Y on Zr's site next to interstitial H in monoclinic ZrO2 (space group P21/c) (charge -1, spin 1/2, about C1 symmetry, nucleus: Zr with 7 O at 2.14 to 2.26 Å and 1 H at 2.35 Å, with the most spin) was studied in HSE06 (remark: hardly checked against measurements for such a metal; this charge is never the stable one; the orbital term is left out, and may be large; the isotropic part lacks core polarization), where its axial ⁹¹Zr hyperfine coupling b (A∥ = a + 2b) equals -11.2 MHz.